DFT results

Task: estimate the MACE-MPA-0 (machine-learned potential) result for Ru2Rh3Al5 [P4/mmm].
Answer: bulk modulus 202 GPa

Task: estimate the rVV10 result for In2S2BrI [#8].
Answer: bulk modulus 21 GPa

Q: What does hybrid DFT (HSE06) give for IrGaS [#31]?
A: The bulk modulus is 146 GPa.

Task: estimate the MACE-MPA-0 (machine-learned potential) result for In2AlGaSe4 [#5].
Answer: bulk modulus 16 GPa

Q: What does DFT-PBEsol give for HfV5 [#164]?
A: The bulk modulus is 164 GPa.

Task: estimate the PET-OMat-S (machine-learned potential) result for half-Heusler HfPtGe [F-43m].
Answer: bulk modulus 149 GPa

Task: estimate the PET-OMAD-S (machine-learned potential) result for CaZn2As2 [#164].
Answer: bulk modulus 62 GPa

Task: estimate the DFT-PBEsol result for CaMg2As2 [#164].
Answer: bulk modulus 53 GPa

Q: What does DFT-PBEsol give for W2MoSnC4 [#156]?
A: The bulk modulus is 198 GPa.

Task: estimate the PET-OMat-S (machine-learned potential) result for TaNbW2BC [P1].
Answer: bulk modulus 246 GPa

Q: What does DFT (r2SCAN) give for WRu2Si [#123]?
A: The bulk modulus is 312 GPa.

Q: What does DFT-PBEsol give for In2GaPBi2 [#156]?
A: The bulk modulus is 45 GPa.

Task: estimate the DFT (LDA) result for Bi2STeBr2 [#156].
Answer: bulk modulus 28 GPa

Q: What does HISS give for LaAlSeS [#6]?
A: The bulk modulus is 67 GPa.

Q: What does DFT-PBEsol give for CaPd2Sn [R-3m]?
A: The bulk modulus is 50 GPa.

Task: estimate the hybrid DFT (HSE06) result for ZrAuAl [#187].
Answer: bulk modulus 137 GPa

Task: estimate the optB88-vdW result for Ti3Pt2Si [P4/mmm].
Answer: bulk modulus 175 GPa

Q: What does PET-MAD-S 1.6 (machine-learned potential) give for Mg2CdZnTe4 [#25]?
A: The bulk modulus is 38 GPa.

Task: estimate the GFN1-xTB (tight binding) result for In5N4P [#160].
Answer: bulk modulus 70 GPa

Q: What does DFT-PBEsol give for Mg3Pt2ZnSi2 [#156]?
A: The bulk modulus is 114 GPa.

Q: What does SevenNet-0 (machine-learned potential) give for BaNi2Pb2O7 [I4/mmm] (remark: not the ground state)?
A: The bulk modulus is 128 GPa.

Task: estimate the Hartree-Fock result for SrAgPO4 [#63].
Answer: bulk modulus 74 GPa

Q: What does PET-MAD-S 1.6 (machine-learned potential) give for HfTaWMo [Pmmm]?
A: The bulk modulus is 170 GPa.

Task: estimate the hybrid DFT (HSE06) result for Y2ZrAs3 [I4/mmm].
Answer: bulk modulus 96 GPa

Q: What does hybrid DFT (HSE06) give for Ta2RhAl3 [#194]?
A: The bulk modulus is 191 GPa.

Task: estimate the PET-MAD-S 1.6 (machine-learned potential) result for Ca2Al3SnGe4 [Cm].
Answer: bulk modulus 54 GPa

Task: estimate the PET-MAD-S 1.6 (machine-learned potential) result for Sn2HfGeN4 [Cm].
Answer: bulk modulus 99 GPa

Task: estimate the B3LYP result for PbB2GeO6 [#148].
Answer: bulk modulus 126 GPa

Task: estimate the DFT-PBEsol result for RbBaBi [#194].
Answer: bulk modulus 22 GPa

Q: What does DFT-PBEsol give for TiV5Sb2 [#115]?
A: The bulk modulus is 178 GPa.

Q: What does PET-OMat-S (machine-learned potential) give for LaTaN2S [#99]?
A: The bulk modulus is 104 GPa.

Q: What does DFT-PBEsol give for Ba2CaTaS6 [C2/m]?
A: The bulk modulus is 55 GPa.